ferric arsenate (I4₁md) by r²SCAN+U → net moment 0.00 μB/atom
ZnGa4Sb4Te (P1) by r²SCAN+rVV10 → net moment 0.00 μB/atom
GaOs₄Si₃ (P4/mmm) by PBEsol → net moment 0.00 μB/atom
Ba₂BiHfO₆ (Fm3̄m) by r2SCAN → net moment 0.00 μB/atom
Au₃HfPd₂ (P4/mmm) by r2SCAN → net moment 0.00 μB/atom
Dy₆Ga₃Sn₇ (P6̄) by r2SCAN (remark: 4f moments left out) → net moment 0.00 μB/atom
RuSi₃Yb (I4mm) by r2SCAN → net moment 0.00 μB/atom
Al₂O₇Te₂ (P3̄m1) by r2SCAN → net moment 0.00 μB/atom
Mn₇O₂₂Sr₈ (Cmce) by r²SCAN+U → net moment 0.00 μB/atom
F₅Hg₂Te (P4₁2₁2) by r²SCAN+rVV10 → net moment 0.00 μB/atom
BiInNb₆ (Pm3̄) by r2SCAN (remark: the magnetic order is undecided) → net moment 0.08 μB/atom
ZnZr₃ (Pm3̄m) by r²SCAN+rVV10 → net moment 0.00 μB/atom